First-principles data

## SrTiRhP₂ (space group I4̄m2, No. 119)
r2SCAN meta-GGA results
wavelength (dip in reflectance): 660 nm
reflectance (dip in reflectance): 33 %

## Ti₅RuPd₄ (space group P4/mmm, No. 123)
r2SCAN meta-GGA results
wavelength (dip in reflectance): 420 nm
reflectance (dip in reflectance): 43 %

## ScMo₂Al (space group F4̄3m, No. 216)
r2SCAN meta-GGA results
wavelength (dip in reflectance): 520 nm
reflectance (dip in reflectance): 45 %

## Zr₃Rh₂Cu (space group Cmmm, No. 65)
r2SCAN meta-GGA results
wavelength (dip in reflectance): 440 nm
reflectance (dip in reflectance): 33 %

## Sc₈C₃NS₃ (space group R3̄m, No. 166)
r2SCAN meta-GGA results
wavelength (dip in reflectance): 400 nm
reflectance (dip in reflectance): 28 %

## WFeRu₂ (space group P4/mmm, No. 123)
r2SCAN meta-GGA results
wavelength (dip in reflectance): 480 nm
reflectance (dip in reflectance): 62 %

## BaPt3As (space group Cmcm)
r2SCAN meta-GGA results
wavelength (dip in reflectance): 610 nm
reflectance (dip in reflectance): 46 %

## CaNiCuSi₂ (space group I4̄m2, No. 119)
r2SCAN meta-GGA results
wavelength (dip in reflectance): 500 nm
reflectance (dip in reflectance): 35 %